Calculations on Ru(101̄1) with adsorbed BOC(CH₃)(CHC(CH₃)(O)) with optB88-vdW//rev-vdW-DF2 (remark: the same calculation in rev-vdW-DF2 missed its lab check) yield a formation energy (against BH3(g), H2O(g), CH4(g) and H2(g)) of 1.00 eV. With DFT (r2SCAN), we obtain for the N_O defect in a-In-Ga-Zn-O with a cation ratio of In:Ga:Zn = 10:1:1 (at an O site originally bonded to In at 2.09 Å, In at 2.15 Å, In at 2.26 Å, In at 2.42 Å, Fermi level at the conduction band minimum, against ½N2 and ½O2) (remark: a learned potential made the glass; not checked against measurements, and a related check on crystals missed; one site in one model; includes a lasting rearrangement of the glass) a formation energy (charge +1) of 5.00 eV. Calculations on SiBr2CH3 adsorbed on Si-terminated C49-TiSi2(021) (axes a < c < b) with RPBE//rev-vdW-DF2 (remark: the same calculation in rev-vdW-DF2 missed its lab check) yield a formation energy (against CH4(g), SiH4(g), HBr(g) and H2(g)) of -1.18 eV. With rev-vdW-DF2, we obtain for Al(hfac) adsorbed on Cu(111) (hfac: hexafluoroacetylacetonate) (remark: this method missed its lab check) a formation energy (against Al(s), H2O(g), CH4(g), HF(g) and H2(g)) of 7.45 eV. With HISS, we obtain for the N_O defect in a-In-Ga-Zn-O with a cation ratio of In:Ga:Zn = 2:1:1 (at an O site originally bonded to Ga at 1.86 Å, Ga at 1.90 Å, In at 2.05 Å, Fermi level at the conduction band minimum, against ½N2 and ½O2) (remark: a learned potential made the glass; not checked against measurements, and a related check on crystals missed; a single hole may be bound too weakly; one site in one model) a formation energy (charge 0) of 4.42 eV. With RPBE//rev-vdW-DF2, we obtain for Mo((CH3)3CN) adsorbed on Si-terminated tetragonal MoSi2(112) (remark: the same calculation in rev-vdW-DF2 missed its lab check) a formation energy (against Mo(s), CH4(g), NH3(g) and H2(g)) of 3.44 eV. With DD-PBE0, we obtain for fluorine substituting for oxygen in amorphous indium zinc oxide with In:Zn = 1:3 (at an O site originally bonded to In at 2.08 Å, In at 2.11 Å, Zn at 2.15 Å, In at 2.35 Å, Fermi level at the conduction band minimum, against ½F2 and ½O2) (remark: a learned potential made the glass; not checked against measurements; one site in one model) a formation energy (charge +1) of -1.08 eV and a formation energy (charge -1) of 1.86 eV. With r2SCAN+rVV10//rev-vdW-DF2, we obtain for cyclo[BBB](ads) on Mo(110) (remark: the same calculation in rev-vdW-DF2 missed its lab check) a formation energy (against BH3(g) and H2(g)) of -3.12 eV. Calculations on chain-C6 adsorbed on Al-terminated θ-CuAl2(001) (chain-C6: a chain of bare carbon atoms) with optB88-vdW//rev-vdW-DF2 (remark: the same calculation in rev-vdW-DF2 missed its lab check) yield a formation energy (against CH4(g) and H2(g)) of 10.36 eV. With rev-vdW-DF2, we obtain for SiClF₂ adsorbed on the Si-terminated CoSi₂(111) surface (remark: this method missed its lab check) a formation energy (against HF(g), SiH4(g), HCl(g) and H2(g)) of -4.29 eV. With rev-vdW-DF2, we obtain for Ir(acac)(CO) on Ir(211) (acac: acetylacetonate) (remark: this method missed its lab check) a formation energy (against Ir(s), CH4(g), H2O(g) and H2(g)) of 4.51 eV. With optB88-vdW//rev-vdW-DF2, we obtain for CH₃C(CH)OH adsorbed on the Si-terminated NiSi₂(111) surface (remark: the same calculation in rev-vdW-DF2 missed its lab check) a formation energy (against CH4(g), H2O(g) and H2(g)) of 2.62 eV. With RPBE//rev-vdW-DF2, we obtain for CH3CH(C)CH3 adsorbed on Al-terminated γ-TiAl(110) (remark: the same calculation in rev-vdW-DF2 missed its lab check) a formation energy (against CH4(g) and H2(g)) of 3.93 eV. Calculations on interstitial H₂ in amorphous In-Ga-O (In:Ga = 2:1) (mean over sites beside voids, Fermi level at the conduction band minimum, against H2 gas) with HISS (remark: a learned potential made the glass; not checked against measurements) yield a formation energy (charge 0, where H2 stays whole) of 0.27 eV. Calculations on Ti(HN(CH3)2)Cp(NH) adsorbed on N/Ti-terminated TiN(100) with RPBE//rev-vdW-DF2 (remark: the same calculation in rev-vdW-DF2 missed its lab check) yield a formation energy (against Ti(s), CH4(g), NH3(g) and H2(g)) of 7.70 eV. Calculations on WBr_ads on tungsten (110) with RPBE//rev-vdW-DF2 (remark: the same calculation in rev-vdW-DF2 missed its lab check; some starts fell apart, so it may be short-lived) yield a formation energy (against W(s), HBr(g) and H2(g)) of -0.65 eV. Calculations on the Cl_O defect in a-In-Ga-Zn-O with a cation ratio of In:Ga:Zn = 1:4:1 (at an O site originally bonded to Ga at 1.83 Å, Ga at 1.92 Å, Ga at 2.15 Å, Fermi level at the conduction band minimum, against ½Cl2 and ½O2) with hybrid DFT (HSE06) (remark: a learned potential made the glass; not checked against measurements; one site in one model) yield a formation energy (charge +1) of 2.30 eV. Calculations on one added water molecule (whole or as two hydroxyls) in amorphous In-Ga oxide (In:Ga = 3:1) (at a site beside a void where it rests at charge 0 as two hydroxyls, with O bonded to Ga at 1.94 Å, In at 2.18 Å, and O bonded to In at 2.21 Å, In at 2.23 Å, Fermi level at the conduction band minimum, against water vapour) with hybrid DFT (HSE06) (remark: a learned potential made the glass; not checked against measurements, and a related check on crystals missed; without dispersion; one site in one model) yield a formation energy (charge 0) of -1.02 eV. Calculations on AlHI adsorbed on the Al/Sc-terminated Al₃Sc(111) surface with r2SCAN+rVV10//rev-vdW-DF2 (remark: the same calculation in rev-vdW-DF2 missed its lab check) yield a formation energy (against Al(s) and HI(g)) of -1.99 eV. Calculations on CH2C adsorbed on Al/Rh-terminated RhAl(110) with rev-vdW-DF2 (remark: this method missed its lab check) yield a formation energy (against CH4(g) and H2(g)) of 2.64 eV. With r2SCAN+rVV10//rev-vdW-DF2, we obtain for adsorbed H atom on C-precovered Rh(111), C precoverage 4.0 × 10¹⁴ cm⁻² (1.01 nm² cell) (remark: the same calculation in rev-vdW-DF2 missed its lab check on clean surfaces; the slab's lower magnetic state isn't used) a formation energy (against H2(g)) of -0.52 eV and a change in adsorption energy from the clean surface (positive if weaker) of 0.12 eV. Calculations on a neutral Si vacancy in Ti3SiC2 (P63/mmc) with DFT (r2SCAN) (remark: not checked against measurements) yield a formation energy (against bulk Si) of 2.04 eV. Calculations on SiBrCl adsorbed on the Si-terminated NbSi₂(101̄2) surface with r2SCAN+rVV10//rev-vdW-DF2 (remark: the same calculation in rev-vdW-DF2 missed its lab check) yield a formation energy (against HCl(g), SiH4(g), HBr(g) and H2(g)) of -2.28 eV. Calculations on CH₃CNCH₃ adsorbed on the Ni/Si-terminated NiSi(111) surface with optB88-vdW//rev-vdW-DF2 (remark: the same calculation in rev-vdW-DF2 missed its lab check) yield a formation energy (against CH4(g), NH3(g) and H2(g)) of 1.73 eV.